Computed values

Compound	Space group	Case	Functional	Result
Mo2ReSSe5	Cm	2D sheet, 1-layer	optB88-vdW	calculated band gap 0.00 eV
beryllium silver chloride (BeAg2Cl4)	I-42m	-	GFN1-xTB (tight binding)	hole conductivity effective mass (directional harmonic mean) 2.902 mₑ; isotropic shear modulus μ (Hill approximation) 4.35 GPa; aggregate Young's modulus Y (VRH) 12.38 GPa; elastic modulus C11 29.30 GPa; elastic modulus C12 23.88 GPa; elastic modulus C13 25.23 GPa